First-principles data

PtZrSi2(1 0 0) (space group Pmn21, No. 31), film thickness 8.1 Å by GGA-PBEsol => work function 4.19 eV